First-principles data

At the r²SCAN level, the inverse perovskite La$_{3}$InO(221) surface shows a γ$_{surf}$ of 1.04 J m-2. At the r²SCAN level, tetragonal Sc$_{2}$C$_{3}$ (space group I4/mmm, no. 139) shows a net magnetization of 0.00 Bohr magnetons per atom. According to r2SCAN+U, CsTiO2 (space group I-42d) has a calculated density of 4.62 g/cm³ and an energy above the convex hull of competing phases of 99 meV per atom. According to r²SCAN, orthorhombic Nb$_{3}$C$_{2}$ (space group Fddd, no. 70) has a net magnetization of 0.00 Bohr magnetons per atom. According to r²SCAN, rhombohedral AgIn$_{5}$Hf$_{2}$(BO$_{3}$)$_{8}$ (space group R$\bar{3}$, no. 148) has a shear modulus of elasticity of 57 GPa and an E-modulus of 151 GPa. At the r2SCAN+rVV10 level, Fe8Sn3Se19 (space group P21/c) (no spin) shows a theoretical energy band gap of 0.00 eV. At the vdW-DF-cx level, Sc4O4(OH)2Se (space group R-3m) shows a calculated density of 4.02 g/cm³ and an energy above the convex hull of competing phases of 60 meV per atom. According to r2SCAN+rVV10, rhombohedral Ba$_{2}$NdN$_{2}$ (space group R$\bar{3}$m, no. 166) has a calculated density of 5.66 g/cm³, an energy above the convex hull of competing phases of 40 meV per atom and a density of states at the Fermi level of 0.40 per eV per atom. According to r²SCAN, tetragonal Na$_{7}$EuBe$_{8}$SiO$_{4}$(AsO$_{4}$)$_{7}$ (space group I$\bar{4}$, no. 82) (remark: the magnetic order is undecided) has a maximum local moment m$_{max}$ of 6.74 μ_B. At the r2SCAN, with faces that a learned potential relaxed and DFT didn't level, monoclinic V$_{28}$O$_{43}$ (space group P2, no. 3) shows an E$_{f}$ (5 nm NP, from slabs relaxed by MLIP, not DFT) of -2.522 eV atom⁻¹. According to r²SCAN, the triclinic Fe$_{3}$Al$_{3}$Si$_{2}$(01$\bar{1}$) surface (space group P1, no. 1) has a γ$_{surf}$ of 1.84 J m-2. According to r²SCAN, cubic La$_{3}$NdO$_{6}$ (space group Ia$\bar{3}$, no. 206) has a bulk modulus of 121 GPa. At the r2SCAN+rVV10 level, the (110) surface of TiSb2 (space group Pnnm) shows an electron work function of 4.78 eV. According to HSEsol, triclinic Mg$_{11}$InSe$_{8}$S$_{4}$ (space group P1, no. 1) (non-spin-polarized) has a formation energy per atom of -1.35 eV atom⁻¹. At the r²SCAN level, rhombohedral Au$_{3}$GaAl$_{8}$ (space group R3m, no. 160) shows a net magnetization of 0.00 Bohr magnetons per atom. At the r²SCAN level, orthorhombic TiNi$_{8}$Zn$_{3}$ (space group Pmma, no. 51) (remark: the magnetic order is undecided) shows a net magnetization of 0.06 Bohr magnetons per atom. According to r²SCAN, Ca3Hf5C5O3 (space group P4/mmm) has a formation energy per atom of -1.81 eV atom⁻¹. According to r2SCAN+rVV10, tetragonal Cu$_{3}$Ga$_{4}$Se$_{8}$ (space group I$\bar{4}$m2, no. 119) has a bulk modulus of 62 GPa. At the HSE06 level, orthorhombic LuTeBr (space group Pmmn, no. 59) shows a theoretical E$_{g}$^dir of 2.19 eV, a calculated density of 5.72 g/cm³ and an energy above the convex hull of competing phases of 16 meV per atom. At the r²SCAN level, orthorhombic Cd$_{6}$Zn(SH)S$_{6}$Cl (space group Pmn2$_{1}$, no. 31) shows a formation energy per atom of -0.80 eV atom⁻¹. At the DD-r2SCANH with spin-orbit coupling level, rhombohedral Tl$_{8}$TiO$_{6}$ (space group R$\bar{3}$, no. 148) shows a theoretical energy band gap of 1.51 eV. According to r²SCAN, NiPd3 (space group P-3m1) has a shear modulus of elasticity of 63 GPa and an E-modulus of 169 GPa. At the r2SCAN+rVV10 level, the (210) face of tetragonal silver bismuth sulfide (AgBiS$_{2}$) (space group P4/mmm, no. 123) (remark: perhaps lowered by a distortion) shows a γ$_{surf}$ of 0.44 J m-2. At the a constant relaxation time in r2SCAN with spin-orbit coupling level, orthorhombic iridium diarsenide (IrAs$_{2}$) (space group Fdd2, no. 43) (temperature: 300, doping: 20) shows a S (n-type, 10²⁰ cm⁻³, 300 K, constant τ) of -186 uV/K and a Seebeck coefficient at 300 K and a hole concentration of 10²⁰ cm⁻³ in the constant relaxation time approximation of 219 uV/K. According to r2SCAN+rVV10, monoclinic Mn$_{2}$Ga$_{3}$Se$_{6}$ (space group C2/m, no. 12) has a net magnetization of 0.00 Bohr magnetons per atom. At the PBEsol level, cubic Rh$_{3}$In$_{2}$P (space group P4$_{1}$32, no. 213) shows a bulk modulus of 182 GPa. According to r²SCAN, monoclinic CsRbHf$_{4}$Zr$_{4}$N$_{10}$ (space group Pm, no. 6) has a bulk modulus of 169 GPa. According to r2SCAN+rVV10, the (111) surface plane of Cs8PdI6 (space group #139) has a γ$_{surf}$ of 0.20 J m-2. According to r²SCAN, Mg9W12(OH)2S24I4Cl12 (space group P3) has a calculated density of 4.56 g/cm³ and a cohesive energy of 4.62 eV atom⁻¹. According to r2SCANh, monoclinic Tl$_{4}$Sr$_{8}$PdNb$_{10}$WO$_{40}$ (space group Pm, no. 6) has a net magnetization of 0.00 Bohr magnetons per atom. According to derived from HSE06, and from a hydrogen-like model (on r2SCAN+rVV10's band mass), and from the study of a defect (r2SCAN+rVV10, against HSE06's band edges), a substitutional N impurity at the C site in 3C-silicon carbide (space group F$\bar{4}$3m, no. 216) has an E$_{f}$(ionized donor, E$_{F}$ = E$_{CBM}$) of 0.85 eV. According to r²SCAN, hexagonal KAg$_{3}$Mg$_{4}$P$_{4}$O$_{16}$ (space group P6$_{3}$, no. 173) has a shear modulus of elasticity of 21 GPa and an E-modulus of 56 GPa.